1. GaAlP2 (I-42d): DFT-r2SCAN E<sub>form</sub> -0.63 eV per atom
2. Ba3Si2O7 (P63/mmc): DFT-r2SCAN weighted surface energy of the Wulff shape 0.73 J/m2, proportion of the equilibrium particle surface occupied by the dominant facet type 41 %, ECS flatness 1, degree of elongation of the equilibrium particle shape 1.25, Wulff crystal sphericity 0.95, formation energy of a 5 nm nanoparticle -3.101 eV per atom
3. Sn<sub>2</sub>Th<sub>3</sub>Sr<sub>4</sub>As<sub>8</sub> (No. 166): r2SCAN+rVV10 shear modulus μ 40 GPa, Young modulus 97 GPa
4. Ga<sub>6</sub>La (No. 125), spin-restricted: DFT-r2SCAN volume per atom 20.3 Å3/atom
5. GaNaGeO<sub>4</sub> (No. 33): DFT-r2SCAN volume per atom 14.2 Å3/atom
6. chalcopyrite SnMgAs<sub>2</sub>: r2SCAN+rVV10 magnetic moment per atom 0.00 Bohr magnetons per atom
7. Ga<sub>3</sub>Ru<sub>4</sub>Ti (No. 139): DFT-r2SCAN E<sub>form</sub> -0.54 eV per atom
8. GdO (No. 156): DFT-r2SCAN (remark: the magnetic order is undecided) site magnetic moment (max.) 7.60 μ_B, spontaneous magnetization 0.91 T, absolute spin polarisation at the Fermi level 14 %, energetic preference for ferromagnetism over the lowest-lying alternative ordering -2 meV per magnetic atom
9. ReTeSe (F-43m): DFT-HSE06 calculated band gap 0.63 eV
10. MgPH (Ama2): DFT-HSE06 calculated lowest direct bandgap 3.13 eV, mass per unit volume 1.77 g/cc, E<sub>hull</sub> (compound itself excluded from the hull) 43 meV atom⁻¹
11. NbTa (No. 131), (001) face: DFT-r2SCAN workfunction 3.96 eV
12. LiH<sub>2</sub>AsO<sub>4</sub> (No. 33): r2SCAN+D4 magnetic moment per atom 0.00 Bohr magnetons per atom